DFT results

With r2SCAN meta-GGA, we obtain for an O atom (bonded to 2 In and 2 Zn at 1.96 to 2.30 Å) in amorphous InGaZnO4 of low density (5.53 g/cm³) (defect-free, quenched sample 7) (remark: such values missed their lab check; a learned potential made the glass) a ¹⁷O NMR quadrupolar coupling parameter C_Q of -2.17 MHz and an EFG asymmetry parameter η of 0.84.
Calculations on an O atom (of a hydroxyl; neighbours Ga at 2.01 Å (which has 5 O), Ga at 2.10 Å (5 O), Ga at 2.17 Å (5 O); H at 0.969 Å; 0.97 Å from the defect) at an O vacancy holding two H (charge +2; as one H on metal and a hydroxyl; the missing O was bonded to 1 In and 2 Ga; nearest metals Ga at 2.0 Å, In at 2.0 Å, Ga at 2.5 Å, Zn at 3.5 Å and Ga at 3.5 Å) in amorphous mixed oxide of indium, gallium and zinc in the atomic proportions 2:3:1 with HSE06 on r2SCAN geometries (remark: such values missed their lab check; a learned potential made the glass) yield a ¹⁷O NMR quadrupolar coupling parameter C_Q of -5.94 MHz and an EFG asymmetry parameter η of 0.46.
Calculations on an O atom (bonded to 2 In and 2 Zn; 3.70 Å from the defect) at an O vacancy (charge +2; the missing O was bonded to 1 In and 3 Zn; nearest metals In at 2.3 Å, Zn at 2.4 Å, Zn at 2.5 Å, Zn at 2.7 Å and Zn at 3.3 Å) in In-Zn-O in the amorphous phase (In:Zn at. ratio 1:2) with LAK on r2SCAN geometries (remark: such values missed their lab check; a learned potential made the glass) yield a ¹⁷O NMR quadrupolar coupling parameter C_Q of 2.58 MHz.
Calculations on an O atom (bonded to 3 Zn; 2.92 Å from the defect) at an O vacancy holding one H (charge -1; as H on metal; the missing O was bonded to 1 Ga and 2 Zn; nearest metals Zn at 1.8 Å, Zn at 2.1 Å, Zn at 2.7 Å, Zn at 2.7 Å and Ga at 2.9 Å) in Ga-Zn-O in the amorphous phase (Ga:Zn at. ratio 1:5) with HSE06 on r2SCAN geometries (remark: such values missed their lab check; a learned potential made the glass; metals trap two of the electrons, and in HSE06 such forms are almost never as stable as charge +1) yield a ¹⁷O NMR quadrupolar coupling parameter C_Q of 3.21 MHz.
Calculations on an O atom (bonded to 3 In and 1 Zn; 3.73 Å from the defect) at interstitial H (charge +1; as a hydroxyl; nearest metals Ga at 2.5 Å, In at 2.5 Å, In at 2.5 Å, Zn at 2.7 Å and In at 3.3 Å) in amorphous mixed oxide of indium, gallium and zinc in the atomic proportions 4:1:1 with LAK on r2SCAN geometries (remark: such values missed their lab check; a learned potential made the glass) yield a ¹⁷O NMR quadrupolar coupling parameter C_Q of 2.82 MHz.
Calculations on an O atom (bonded to 4 In at 2.13 to 2.35 Å) in amorphous mixed oxide of indium, gallium and zinc in the atomic proportions 3:1:1 (defect-free, quenched sample 1) with r2SCAN with semicore states (remark: such values missed their lab check; a learned potential made the glass) yield a ¹⁷O NMR quadrupolar coupling parameter C_Q of 3.44 MHz.
With r2SCAN meta-GGA, we obtain for an O atom (bonded to 2 In and 1 Ga; 2.94 Å from the defect) at interstitial H (charge -1; as a hydroxyl; nearest metals In at 2.6 Å, In at 2.8 Å, In at 2.9 Å, Ga at 3.0 Å and In at 3.1 Å) in amorphous In-Ga-Zn oxide (In:Ga:Zn = 2:2:1) (remark: such values missed their lab check; a learned potential made the glass; the structure isn't a minimum in HSE06; metals trap two of the electrons, and in HSE06 such forms are almost never as stable as charge +1; includes a lasting rearrangement of the glass) a ¹⁷O NMR quadrupolar coupling parameter C_Q of 4.66 MHz and an EFG asymmetry parameter η of 0.35.
With HSE06 on r2SCAN geometries, we obtain for an O atom (bonded to 1 In and 3 Zn; 2.77 Å from the defect) at interstitial H (charge -1; as H on metal; nearest metals Zn at 1.7 Å, Zn at 1.8 Å, In at 2.8 Å, Zn at 2.9 Å and Zn at 3.1 Å) in amorphous In-Zn oxide (In:Zn = 1:1) (remark: such values missed their lab check; a learned potential made the glass; usually not the lowest form at this charge) a ¹⁷O NMR quadrupolar coupling parameter C_Q of -2.45 MHz.
With LAK on r2SCAN geometries, we obtain for an O atom (bonded to 1 In, 1 Ga and 2 Zn; 2.61 Å from the defect) at interstitial H (charge -1; as a hydroxyl; nearest metals Zn at 2.5 Å, Ga at 2.6 Å, Zn at 2.6 Å, Zn at 2.6 Å and In at 2.7 Å) in amorphous mixed oxide of indium, gallium and zinc in the atomic proportions 3:1:2 (remark: such values missed their lab check; a learned potential made the glass; it may ionize in a larger cell; metals trap two of the electrons, and in HSE06 such forms are almost never as stable as charge +1; includes a lasting rearrangement of the glass) a ¹⁷O NMR quadrupolar coupling parameter C_Q of 2.57 MHz.
With r2SCAN meta-GGA, we obtain for an O atom (bonded to 3 In; 3.56 Å from the defect) at an O vacancy holding one H (charge -1; as H on metal; the missing O was bonded to 3 In and 1 Zn; nearest metals In at 1.7 Å, In at 2.0 Å, In at 2.3 Å, In at 3.5 Å and In at 3.9 Å) in amorphous In-Ga-Zn oxide (In:Ga:Zn = 10:1:1) (remark: such values missed their lab check; a learned potential made the glass; it may ionize in a larger cell; metals trap two of the electrons, and in HSE06 such forms are almost never as stable as charge +1) a ¹⁷O NMR quadrupolar coupling parameter C_Q of -5.07 MHz and an EFG asymmetry parameter η of 0.78.
Calculations on an O atom (bonded to 1 In and 2 Ga; 3.76 Å from the defect) at an O vacancy (charge 0; the missing O was bonded to 1 In and 2 Ga; nearest metals Ga at 1.6 Å, Ga at 1.8 Å, In at 2.2 Å, Ga at 3.2 Å and Ga at 3.5 Å) in In-Ga-O in the amorphous phase (In:Ga at. ratio 1:2) with LAK on r2SCAN geometries (remark: such values missed their lab check; a learned potential made the glass) yield a ¹⁷O NMR quadrupolar coupling parameter C_Q of -4.69 MHz.
Calculations on an O atom (bonded to 1 In and 2 Zn; to 2 In and 2 Zn without the defect; 3.30 Å from the defect) at an O vacancy holding one H (charge +1; as H on metal; the missing O was bonded to 1 In, 1 Ga and 1 Zn; nearest metals In at 1.8 Å, Zn at 2.5 Å, Ga at 2.6 Å, In at 3.2 Å and Zn at 3.4 Å) in amorphous mixed oxide of indium, gallium and zinc in the atomic proportions 1:1:4 with HSE06 on r2SCAN geometries (remark: such values missed their lab check; a learned potential made the glass) yield a ¹⁷O NMR quadrupolar coupling parameter C_Q of 4.71 MHz.
Calculations on an O atom (bonded to 3 Ga; 2.56 Å from the defect) at an O vacancy (charge 0; the missing O was bonded to 3 Ga; nearest metals Ga at 1.5 Å, Ga at 1.7 Å, Ga at 2.0 Å, Ga at 2.8 Å and Ga at 3.1 Å) in amorphous Ga2O3 with HSE06 on r2SCAN geometries (remark: such values missed their lab check; a learned potential made the glass) yield a ¹⁷O NMR quadrupolar coupling parameter C_Q of 6.96 MHz.
Calculations on an O atom (bonded to 2 Ga and 1 Zn at 1.82 to 1.94 Å) in amorphous mixed oxide of indium, gallium and zinc in the atomic proportions 1:3:2 (defect-free, quenched sample 1) with LAK on r2SCAN geometries (remark: such values missed their lab check; a learned potential made the glass) yield a ¹⁷O NMR quadrupolar coupling parameter C_Q of 4.08 MHz.
With r2SCAN meta-GGA, we obtain for an O atom (bonded to 2 In and 1 Zn; to 2 In and 2 Zn without the defect; 2.21 Å from the defect) at an O vacancy (charge +2; the missing O was bonded to 1 In and 3 Zn; nearest metals In at 2.1 Å, Zn at 2.3 Å, Zn at 2.5 Å, Zn at 2.8 Å and Ga at 3.4 Å) in amorphous mixed oxide of indium, gallium and zinc in the atomic proportions 1:1:2 (remark: such values missed their lab check; a learned potential made the glass; the sign means little, as η is near 1) a ¹⁷O NMR quadrupolar coupling parameter C_Q of -3.56 MHz and an EFG asymmetry parameter η of 0.97.
Calculations on an O atom (bonded to 3 In; 2.41 Å from the defect) at an O vacancy (charge 0; the missing O was bonded to 4 In; nearest metals In at 1.8 Å, In at 2.2 Å, In at 2.9 Å, In at 3.0 Å and In at 3.1 Å) in In2O3 in the amorphous state with r2SCAN meta-GGA (remark: such values missed their lab check; a learned potential made the glass; it may ionize in a larger cell; includes a lasting rearrangement of the glass) yield a ¹⁷O NMR quadrupolar coupling parameter C_Q of 6.27 MHz and an EFG asymmetry parameter η of 0.26.
With r2SCAN meta-GGA, we obtain for an O atom (bonded to 3 In and 1 Ga; 2.02 Å from the defect) at interstitial H (charge -1; as a hydroxyl; nearest metals Ga at 2.3 Å, In at 2.6 Å, Ga at 2.7 Å, In at 3.0 Å and Ga at 3.5 Å) in amorphous In-Ga oxide (In:Ga = 2:1) (remark: such values missed their lab check; a learned potential made the glass; it may ionize in a larger cell; metals trap two of the electrons, and in HSE06 such forms are almost never as stable as charge +1; includes a lasting rearrangement of the glass) a ¹⁷O NMR quadrupolar coupling parameter C_Q of -4.12 MHz and an EFG asymmetry parameter η of 0.35.
Calculations on an O atom (bonded to 3 Ga and 1 Zn; 3.79 Å from the defect) at interstitial H (charge +1; as a hydroxyl; nearest metals Ga at 2.4 Å, Ga at 2.6 Å, Ga at 2.6 Å, Ga at 2.8 Å and Ga at 3.4 Å) in Ga-Zn-O in the amorphous phase (Ga:Zn at. ratio 5:1) with HSE06 on r2SCAN geometries (remark: such values missed their lab check; a learned potential made the glass; includes a lasting rearrangement of the glass) yield a ¹⁷O NMR quadrupolar coupling parameter C_Q of -4.16 MHz.
Calculations on an O atom (bonded to 3 In and 1 Zn; to 2 In and 1 Zn without the defect; 3.45 Å from the defect) at an O vacancy (charge 0; the missing O was bonded to 1 Ga and 2 Zn; nearest metals Ga at 1.6 Å, Zn at 1.6 Å, Zn at 2.8 Å, Zn at 3.0 Å and Zn at 3.3 Å) in amorphous In-Ga-Zn oxide (In:Ga:Zn = 2:1:1) with LAK on r2SCAN geometries (remark: such values missed their lab check; a learned potential made the glass) yield a ¹⁷O NMR quadrupolar coupling parameter C_Q of -1.30 MHz.
Calculations on an O atom (bonded to 1 In, 1 Ga and 1 Zn at 1.83 to 2.13 Å) in amorphous mixed oxide of indium, gallium and zinc in the atomic proportions 2:1:2 (defect-free, quenched sample 2) with LAK on r2SCAN geometries (remark: such values missed their lab check; a learned potential made the glass) yield a ¹⁷O NMR quadrupolar coupling parameter C_Q of 4.53 MHz.
With r2SCAN with semicore states, we obtain for an O atom (bonded to 4 In at 2.13 to 2.26 Å) in In-Zn-O in the amorphous phase (In:Zn at. ratio 2:1) (defect-free, quenched sample 2) (remark: such values missed their lab check; a learned potential made the glass) a ¹⁷O NMR quadrupolar coupling parameter C_Q of 4.19 MHz.
With r2SCAN meta-GGA, we obtain for an O atom (bonded to 1 In and 2 Ga; 1.82 Å from the defect) at interstitial H (charge -1; as a hydroxyl; nearest metals Zn at 2.3 Å, Ga at 2.5 Å, Zn at 2.6 Å, In at 2.8 Å and Zn at 2.9 Å) in amorphous In-Ga-Zn oxide (In:Ga:Zn = 4:2:3) (remark: such values missed their lab check; a learned potential made the glass; it may ionize in a larger cell; metals trap two of the electrons, and in HSE06 such forms are almost never as stable as charge +1; includes a lasting rearrangement of the glass) a ¹⁷O NMR quadrupolar coupling parameter C_Q of 4.71 MHz and an EFG asymmetry parameter η of 0.41.
With HSE06 on r2SCAN geometries, we obtain for an O atom (bonded to 1 In and 2 Ga; 3.00 Å from the defect) at an O vacancy holding one H (charge +1; as H on metal; the missing O was bonded to 1 In and 2 Ga; nearest metals Ga at 1.8 Å, Ga at 2.2 Å, In at 2.5 Å, Ga at 2.8 Å and In at 3.6 Å) in amorphous In-Ga oxide (In:Ga = 1:1) (remark: such values missed their lab check; a learned potential made the glass) a ¹⁷O NMR quadrupolar coupling parameter C_Q of 5.49 MHz.
With r2SCAN meta-GGA, we obtain for an O atom (bonded to 2 In, 1 Ga and 1 Zn at 2.02 to 2.40 Å) in amorphous mixed oxide of indium, gallium and zinc in the atomic proportions 5:1:3 (defect-free, quenched sample 4) (remark: such values missed their lab check; a learned potential made the glass) a ¹⁷O NMR quadrupolar coupling parameter C_Q of 4.65 MHz and an EFG asymmetry parameter η of 0.42.
With r2SCAN with semicore states, we obtain for an O atom (bonded to 3 In at 2.07 to 2.11 Å) in In-Ga-O in the amorphous phase (In:Ga at. ratio 3:1) (defect-free, quenched sample 4) (remark: such values missed their lab check; a learned potential made the glass) a ¹⁷O NMR quadrupolar coupling parameter C_Q of 5.36 MHz.
Calculations on an O atom (bonded to 3 Ga; to 3 Ga and 1 Zn without the defect; 3.07 Å from the defect) at an O vacancy (charge +2; the missing O was bonded to 1 In and 2 Ga; nearest metals Ga at 2.4 Å, In at 2.5 Å, Ga at 2.9 Å, Ga at 2.9 Å and Ga at 3.3 Å) in amorphous mixed oxide of indium, gallium and zinc in the atomic proportions 1:4:1 with r2SCAN meta-GGA (remark: such values missed their lab check; a learned potential made the glass) yield a ¹⁷O NMR quadrupolar coupling parameter C_Q of 4.74 MHz and an EFG asymmetry parameter η of 0.69.